compound & symmetry & case & theory & theoretical band gap [eV] \\
\hline
rhombohedral MoNiF$_6$ & R$\bar{3}$, No. 148 & uniaxial [0001] strain of +2.4% & hybrid DFT (HSE06) & 2.31 \\